First-principles data

GGA-PBEsol run on cubic Al2Ca (Fd-3m, #227), jump of one host Ca atom into a neighboring Ca vacancy, 3.46 Å jump with fractional vector 0.25, 0.25, 0.25 (remark: not checked against measurements) finished: saddle-point energy relative to the initial state = 0.65 eV
r2SCAN+rVV10//rev-vdW-DF2 run on SiCl(ads) → Cl(ads) + Si(ads) on PtSi(011) (Si termination, cell axes b < a < c) (remark: not checked against measurements) finished: energy of reaction with all species adsorbed separately = -0.47 eV